Calculated properties

Formula & Symmetry & System & Method & Remark & Result \\
\hline
Mo2C & Pbcn & F trapped at a vacancy of C, F next to 4 Mo and 2 C, including the vacancy's formation, F taken from HF with release of H2, removed C referred to the pure element & r2SCAN+rVV10 on rescaled r2SCAN geometries & not checked against measurements & solution energy (without zero-point energy) 3.39 eV; solution energy (with zero-point energy from r2SCAN) 3.36 eV \\
OsAl & Pm-3m & antimony replacing osmium & PBEsol on r2SCAN geometries & not checked against measurements & solution energy (against bulk Sb and bulk Os) 1.59 eV \\